Calculated properties

- orthorhombic AlCuLaSrO5 (space group Pbcm): r²SCAN+U absolute value of the nuclear quadrupole coupling constant of lanthanum 106 MHz, highest nuclear quadrupole resonance frequency of lanthanum 22.7 MHz, electric field gradient (EFG) Vzz at copper nuclei -9.58 ×10²¹ V/m², quadrupole asymmetry parameter for copper 0.05, absolute value of the nuclear quadrupole coupling constant of copper 51.0 MHz, highest nuclear quadrupole resonance frequency of copper 25.5 MHz
- hexagonal Zr3NiRh2Al3 intermetallic (space group P-62m): r2SCAN absolute value of the nuclear quadrupole coupling constant of nickel 10.1 MHz, highest nuclear quadrupole resonance frequency of nickel 5.07 MHz, electric field gradient (EFG) Vzz at rhodium nuclei 17.7 ×10²¹ V/m², quadrupole asymmetry parameter for rhodium 0.00, electric field gradient (EFG) Vzz at aluminum nuclei 0.86 ×10²¹ V/m², quadrupole asymmetry parameter for aluminum 0.61
- trigonal ZnBa3Ge2O8 (space group P-3m1): r2SCAN absolute value of the nuclear quadrupole coupling constant of germanium 34.0 MHz, highest nuclear quadrupole resonance frequency of germanium 5.66 MHz
- tetragonal cesium lithium iodide (CsLi2I3) (space group P-4m2): r²SCAN+rVV10 absolute value of the nuclear quadrupole coupling constant of lithium 0.012 MHz, highest nuclear quadrupole resonance frequency of lithium 0.007 MHz